First-principles data

Crystal	Space group	System	Functional	Remark	Result
bare RuAl(110) surface	-	C atom (in C2H5; bonded to 3 H and C, and to Ru of the surface; one of 2 alike) of reacted GaEt3 (split into C2H5Ga (on Al and Ru) and 2 × C2H5 (on Ru)), surface coverage 1.00 nm⁻²	r2SCAN+rVV10	other products may be lower	length of the shortest carbon–hydrogen bond 1.09 Å; maximum C–H bond length 1.19 Å; interatomic distance between bonded C atoms 1.50 Å; d(C–Ru_surf) 2.35 Å; vertical distance above the highest heavy atom of the adsorbate-free surface 2.5 Å
4H-SiC	P63mc	As on Si's site next to O on C's site, 4H polytype, charge +2, spin 1/2, on the hexagonal site of C and the quasi-cubic site of Si, about Cs symmetry, nucleus: C with 3 Si at 1.89 to 1.90 Å and 1 As at 1.90 Å, 1.9 Å from the atom with the most spin	DD-PBE0 on HSE06 geometries	-	isotropic ¹³C hyperfine coupling constant 8.46 MHz; axial component b of the carbon-13 hyperfine tensor (A∥ = a + 2b) 8.72 MHz; N↑ − N↓ in the atom's Voronoi cell 0.079 electrons
Mo atom inserted into amorphous HfSiO4	-	charge q = +2, E_F − E_VBM = E_g/2, mean of the per-cell minimum-energy sites	DD-PBE0 on r2SCAN geometries	not checked against measurements; a learned potential made the glass	solution energy relative to a free Mo atom -4.29 eV
gas-phase oxygen transfer Pt(CH3)2(cod) + N2O → PtO(CH3)2(cod) + N2	-	cod: 1,5-cyclooctadiene	transition-state theory with Eckart tunneling on PBE0-D3(BJ)//ωB97X-D3(BJ)	the same calculation in ωB97M-V missed its lab check on rates	common logarithm of the high-pressure limiting rate coefficient in cm³ molecule⁻¹ s⁻¹ at 100 °C -43.1; common logarithm of the high-pressure limiting rate coefficient in cm³ molecule⁻¹ s⁻¹ at 200 °C -36.7; common logarithm of the high-pressure limiting rate coefficient in cm³ molecule⁻¹ s⁻¹ at 300 °C -32.4; common logarithm of the high-pressure limiting rate coefficient in cm³ molecule⁻¹ s⁻¹ at 400 °C -29.4